DFT results

| Formula | System | Method | Result |
|---|---|---|---|
| adsorbate-free monoclinic ZrO2(001) surface after reconstruction | recoil ejection of O from the surface, O atom 1.62 Å below the topmost atom, with 3 O-Zr bonds to the surface, 12.44 eV recoil along the outward surface normal, 1.07 nm² cell, 0 K, single trajectory | r2SCAN molecular dynamics | magnetisation integrated within the O's atomic spheres at t = 40.57 fs 1.07 μB; magnetisation integrated within the O's atomic spheres at t = 50.78 fs 1.21 μB; magnetisation integrated within the O's atomic spheres at t = 62.64 fs 1.29 μB; magnetisation integrated within the O's atomic spheres at t = 78.47 fs 1.33 μB; magnetisation integrated within the O's atomic spheres at t = 96.2 fs 1.34 μB |
| rearranged form of bare β-Ga2O3(010) | recoil ejection of O from the surface, kick 25° from the outward normal at a random open azimuth to the O atom, which has 2 O-Ga bonds to the surface and is outermost, 1.37 nm² cell at 0 K, one trajectory after a recoil of 9.37 eV | r2SCAN molecular dynamics | magnetisation integrated within the O's atomic spheres at t = 73.08 fs 1.50 μB |